1. Ge3 Ir4 La2 Zn1 [P-4m2], neutral germanium antisite on the iridium site (GeIr) (site 1 of 3), 30-atom simulation cell: GGA-PBEsol DOS near E_F (about ±0.4 eV) 0.572 states/eV per atom